BiNiReO6 (No. 2) by r²SCAN+U → ΔE_f -1.58 eV atom⁻¹
TlF (No. 129) by PBE → ΔE_f -1.73 eV atom⁻¹; vs measured: TlF (Pbcm): formation enthalpy -324.7 kJ/mol, or -1.683 eV/atom (298 K)